Mo2SeTe3 in Imm2 | rev-vdW-DF2 (remark: doubtful) | electron effective mass: 0.56 m₀
Mg₂CdZn₂O₅ in #160, -3% uniaxial deformation along [0001] | DFT-r2SCAN | electron effective mass: 0.26 m₀
Cs₂NaAlF₆ in #225 | DFT-PBE | electron effective mass: 0.47 m₀
TiSO₅ in #62, ε_biax = -0.8% in the (001) plane | DFT-r2SCAN (remark: doubtful) | electron effective mass: 1.11 m₀
MoSeS in C2/m, +2% biaxial strain in the (100) plane | r2SCAN+rVV10 | electron effective mass: 0.63 m₀
SnZnS₂ in #8 | PBE+D3(BJ) | electron effective mass: 0.26 m₀
Pt₃ZnO₆ in #65, +1% uniaxial deformation along [100] | DFT-r2SCAN | electron effective mass: 0.64 m₀
Rb₂MgZnF₆ in #123, +1.5% biaxial (001) strain at constant perpendicular cell length | DFT-PBEsol | electron effective mass: 0.52 m₀
AlB₅P₆ in #8, +1.6% strain along [100], no Poisson relaxation | GFN1-xTB (tight binding) | electron effective mass: 0.15 m₀
Ga2PAs in Pmn21, +2% biaxial strain in the (001) plane, other dimensions held | LDA+SOC | electron effective mass: 0.04 m₀
zinc-blende GaN in F-43m, +3% biaxial strain in the (110) plane | DFT-PBE | electron effective mass: 0.13 m₀ [measured: unstrained GaN (zincblende, F-43m): electron mass = 0.15 m_e]
SnGeSi₄N₈ in #6, ε_biax = +3% in the (001) plane | GFN1-xTB (tight binding) | electron effective mass: 1.31 m₀
Ge₃Si₃N₈ in #6, ε_biax = +2% in the (010) plane | DFT-PBEsol | electron effective mass: 0.36 m₀
CdZnS₂ in #156, +2.4% biaxial (101̄0) strain at constant perpendicular cell length | revPBE | electron effective mass: 0.14 m₀
GeHf₂O₆ in #21, ε_biax = +1% in the (100) plane | PW91 | electron effective mass: 0.67 m₀
HfGe₂TiO₈ in #12 | GLLB-SC | electron effective mass: 0.57 m₀
Zr₃GeO₈ in #47, +3% strain along [010], no Poisson relaxation | DFT-r2SCAN | electron effective mass: 0.36 m₀
vanadium oxytrifluoride in #30, ε_biax = +0.75% in the (100) plane | DFT-PBE (remark: doubtful) | electron effective mass: 5.44 m₀
MgPbO2 in P4mm, on the lattice of MgSnO2 | DFT (LDA) | electron effective mass: 0.35 m₀
Li₄TaBiNb₂O₁₂ in #146, +1.5% uniaxial deformation along [0001] | DFT-PBEsol | electron effective mass: 2.34 m₀
GeSiO₄ in #18 | r2SCAN+rVV10 | electron effective mass: 0.35 m₀
InGaAl₂O₆ in #8, +1% uniaxial deformation along [001] | DFT (LDA) | electron effective mass: 0.30 m₀
NaLiSb₂F₁₂ in #166 | DFT-PBE | electron effective mass: 0.98 m₀
SnGeSeS₃ in #1, -1.5% uniaxial deformation along [001] | DFT-PBEsol | electron effective mass: 0.29 m₀